Ti4SiCN2 (Pmm2) was studied in r2SCAN, where its V/N equals 13 Å³/atom.